{"formula": "atomic H adsorbed on hydroxylated monoclinic ZrO2(001), with 7.5 bridging OH per nm²", "case": "adsorbate density 0.93 nm^-2", "xc": "r²SCAN+rVV10", "shortest bond from adsorbate H to surface O [Å]": 0.96}